orthorhombic ordered Sn₀.₄Ge₀.₆ (Imma, No. 74); DFT-PBEsol; density of states within about 0.2 eV of the Fermi level 0.098 states/eV per atom; shear modulus (Hill average) 30.10 GPa; Young's modulus (Hill average) 76.14 GPa; Poisson's ratio (Hill average) 0.265; Vickers hardness (empirical estimate) 4.545 GPa; longitudinal speed of sound in a polycrystal 4.135 km/s
tetragonal Al₂Se₅ (I4/m, No. 87), +1% biaxial (001) strain at constant perpendicular cell length; DFT-r2SCAN; theoretical band gap 1.90 eV